Within SevenNet-0 (machine-learned potential), Sn₃PbO₈ (space group #6) is found to have a vt (polycrystal) of 2.405 km/s and a Debye temperature derived from elastic moduli of 343.8 K.

Within PBEsol, Nb5W (space group C2/m) is found to have a vt (polycrystal) of 1.809 km/s and a Debye temperature derived from elastic moduli of 237.1 K.

Yb₄Ag₃PtSb₄ (space group #215) was studied in PBEsol, where its vt (polycrystal) equals 1.776 km/s and its Debye temperature derived from elastic moduli equals 204.0 K.

YAlN₂ (space group #12) was studied in r2SCAN, where its vt (polycrystal) equals 3.822 km/s and its Debye temperature derived from elastic moduli equals 527.3 K.

Rb₂SnCd₂Te₄ (space group #12) was studied in PBEsol, where its vt (polycrystal) equals 1.483 km/s and its Debye temperature derived from elastic moduli equals 149.9 K.

SrMg₅Te₆ (space group #12) was studied in PBEsol, where its vt (polycrystal) equals 2.365 km/s and its Debye temperature derived from elastic moduli equals 259.1 K.

Ga₂Al₃Sb₅ (space group #44) was studied in PBEsol, where its vt (polycrystal) equals 2.504 km/s and its Debye temperature derived from elastic moduli equals 269.7 K.

Within PBEsol, Cs₂SiGeH₆ (space group #6) is found to have a vt (polycrystal) of 1.330 km/s and a Debye temperature derived from elastic moduli of 162.4 K.

YCuSSe (space group #35) was studied in PBEsol, where its vt (polycrystal) equals 2.227 km/s and its Debye temperature derived from elastic moduli equals 269.5 K.

InAlS₂ (space group #8) was studied in r2SCAN+rVV10, where its vt (polycrystal) equals 2.263 km/s and its Debye temperature derived from elastic moduli equals 259.2 K.

Within PET-MAD-S 1.6 (machine-learned potential), Cd₂Hg₂SSe₃ (space group #6) is found to have a vt (polycrystal) of 1.441 km/s and a Debye temperature derived from elastic moduli of 158.6 K.

Ga₅P₃Se₃ (space group #25) was studied in PBEsol, where its vt (polycrystal) equals 2.675 km/s and its Debye temperature derived from elastic moduli equals 315.5 K.

AlGa₃CO₄ (space group #9) was studied in SevenNet-0+D3(BJ) (machine-learned potential), where its vt (polycrystal) equals 3.191 km/s and its Debye temperature derived from elastic moduli equals 446.8 K.

Mg2Al3GaO8 (space group R-3m) was studied in MACE-MPA-0+D3(BJ) (machine-learned potential), where its vt (polycrystal) equals 4.825 km/s and its Debye temperature derived from elastic moduli equals 749.8 K.

Within PBEsol, BaEu₄Li (space group #123) is found to have a vt (polycrystal) of 1.347 km/s and a Debye temperature derived from elastic moduli of 131.7 K.

HgAl₂SeTe₃ (space group #1) was studied in PBEsol, where its vt (polycrystal) equals 1.772 km/s and its Debye temperature derived from elastic moduli equals 188.5 K.

MoRuRhSi (space group #139) was studied in PBEsol, where its vt (polycrystal) equals 3.916 km/s and its Debye temperature derived from elastic moduli equals 547.7 K.

BeCdSSe (space group #26) was studied in PBEsol, where its vt (polycrystal) equals 2.451 km/s and its Debye temperature derived from elastic moduli equals 299.4 K.

Within MACE-MPA-0 (machine-learned potential), Y₄Co₄InGa (space group #12) is found to have a vt (polycrystal) of 2.407 km/s and a Debye temperature derived from elastic moduli of 298.8 K.

Ca₆HfSe₅S₃ (space group #42) was studied in MACE-MPA-0 (machine-learned potential), where its vt (polycrystal) equals 2.817 km/s and its Debye temperature derived from elastic moduli equals 311.1 K.

Zn₂ZrO₄ (space group #74) was studied in PBEsol, where its vt (polycrystal) equals 3.112 km/s and its Debye temperature derived from elastic moduli equals 457.0 K.

CsRbGaInO₄ (space group #10) was studied in PBEsol, where its vt (polycrystal) equals 2.595 km/s and its Debye temperature derived from elastic moduli equals 350.8 K.

Within MACE-MPA-0+D3(BJ) (machine-learned potential), Sr₂K₃TlO₄ (space group #8) is found to have a vt (polycrystal) of 1.935 km/s and a Debye temperature derived from elastic moduli of 232.0 K.

K₂PdS₂ (space group #36) was studied in HSE06, where its vt (polycrystal) equals 2.101 km/s and its Debye temperature derived from elastic moduli equals 239.3 K.